Simulation summary

## MoRuTaTi (F-43m, No. 216), Hf_Ta defect, 1-in-8 replacement
HSE12s results
density of states within about 0.4 eV of the Fermi level: 0.650 states/eV per atom